| formula | symmetry | theory | electron-phonon coupling constant λ | electrons' mean free path at 300 K [nm] |
|---|---|---|---|---|
| intermetallic ZrLi | Pm-3m, no. 221 | r2SCAN meta-GGA | 0.639 | 2.806 |